Calculated properties

[DFT-HSE06] Ca2MnN3 (#2): calculated smallest direct gap = 1.69 eV
[DFT-HSE06] C10H10N2O8S2Zn (#2): calculated smallest direct gap = 3.91 eV, calculated band gap in the presence of spin-orbit coupling = 3.91 eV
[DFT-HSE06] C24H32N10O10Zn (#2): calculated smallest direct gap = 3.54 eV, calculated band gap in the presence of spin-orbit coupling = 3.51 eV
[DFT-HSE06] Fr2SeBr6 (#225): calculated smallest direct gap = 2.81 eV, calculated band gap in the presence of spin-orbit coupling = 2.49 eV, calculated spin-orbit-corrected direct band-gap energy = 2.69 eV
[DFT-HSE06] Y3Fe5O12 garnet: calculated smallest direct gap = 3.35 eV; vs experiment: band gap = 2.8 eV
[DFT-HSE06] C8H16CdCl4N6 (P-1): calculated smallest direct gap = 4.91 eV, calculated band gap in the presence of spin-orbit coupling = 4.89 eV
[DFT-HSE06] NdClF2 (#63) (remark: 4f levels left out): calculated smallest direct gap = 6.72 eV
[DFT-HSE06] Rb3Dy2TmS6 (#12) (remark: 4f levels left out): calculated smallest direct gap = 3.63 eV
[DFT-HSE06] PbB2S4 (#66): calculated smallest direct gap = 2.94 eV, calculated band gap in the presence of spin-orbit coupling = 2.37 eV, calculated spin-orbit-corrected direct band-gap energy = 2.52 eV
[r2SCAN+rVV10] C7H14Cl2N6OS2 (#2): calculated smallest direct gap = 3.07 eV
[DFT-HSE06] PaHTeBr (#160): calculated smallest direct gap = 1.97 eV
[DFT-HSE06] K2RaSnTe4 (#121): calculated smallest direct gap = 1.57 eV, calculated band gap in the presence of spin-orbit coupling = 1.43 eV, calculated spin-orbit-corrected direct band-gap energy = 1.53 eV
[DFT-HSE06] C5H8N10 (P21): calculated smallest direct gap = 4.64 eV, calculated band gap in the presence of spin-orbit coupling = 4.63 eV
[DFT-HSE06] NaLiSnO3 (C2/m): calculated smallest direct gap = 4.88 eV, calculated band gap in the presence of spin-orbit coupling = 4.77 eV, calculated spin-orbit-corrected direct band-gap energy = 4.88 eV
[r2SCAN+rVV10] Li6CaI8 (#225): calculated smallest direct gap = 4.74 eV, calculated band gap in the presence of spin-orbit coupling = 4.39 eV
[DFT-HSE06] TaNbO5 (#14): calculated smallest direct gap = 4.09 eV, calculated band gap in the presence of spin-orbit coupling = 4.07 eV, calculated spin-orbit-corrected direct band-gap energy = 4.07 eV
[DFT-HSE06] C18H18N2S2 (#9): calculated smallest direct gap = 3.74 eV, calculated band gap in the presence of spin-orbit coupling = 3.74 eV
[DFT-HSE06] copper strontium tin selenide (#23): calculated smallest direct gap = 1.08 eV, calculated band gap in the presence of spin-orbit coupling = 1.09 eV, calculated spin-orbit-corrected direct band-gap energy = 1.09 eV
[DFT-HSE06] La2SeF4 (P42/mnm): calculated smallest direct gap = 4.56 eV, calculated band gap in the presence of spin-orbit coupling = 4.55 eV
[DFT-HSE06] C10H22N4S2 (#14): calculated smallest direct gap = 5.92 eV, calculated band gap in the presence of spin-orbit coupling = 5.92 eV
[DFT-r2SCAN] RbLiMgO2 (#12): calculated smallest direct gap = 4.17 eV
[DFT-HSE06] Tl3Mn2VF9 (P-3m1): calculated smallest direct gap = 2.22 eV, calculated band gap in the presence of spin-orbit coupling = 2.02 eV
[DFT-HSE06] YVF6 (#225): calculated smallest direct gap = 3.72 eV
[r2SCAN+U] Mg3Mn2Si4O14 (#15): calculated smallest direct gap = 2.42 eV
[DFT-r2SCAN] K2CaHgF6 (#14): calculated smallest direct gap = 4.18 eV, calculated band gap in the presence of spin-orbit coupling = 3.82 eV
[DFT-HSE06] TlCaVCl6 (#149): calculated smallest direct gap = 2.64 eV, calculated band gap in the presence of spin-orbit coupling = 2.64 eV
[DFT-HSE06] MgAu2F8 (#82): calculated smallest direct gap = 4.41 eV, calculated band gap in the presence of spin-orbit coupling = 4.29 eV, calculated spin-orbit-corrected direct band-gap energy = 4.32 eV
[DFT-HSE06] KNbB2O6 (Pmn21): calculated smallest direct gap = 5.15 eV, calculated band gap in the presence of spin-orbit coupling = 4.91 eV
[r2SCAN+rVV10] KBaHgBi (F-43m): calculated smallest direct gap = 1.28 eV, calculated band gap in the presence of spin-orbit coupling = 0.63 eV
[DFT-HSE06] Ba2SrBi2 (P-3m1): calculated smallest direct gap = 0.54 eV, calculated band gap in the presence of spin-orbit coupling = 0.36 eV, calculated spin-orbit-corrected direct band-gap energy = 0.36 eV
[DFT-HSE06] C16H12CdN6S4 (#14): calculated smallest direct gap = 2.10 eV, calculated band gap in the presence of spin-orbit coupling = 2.10 eV
[DFT-HSE06] Ni3Mn2W(PO4)6 (#1): calculated smallest direct gap = 0.60 eV, calculated band gap in the presence of spin-orbit coupling = 0.57 eV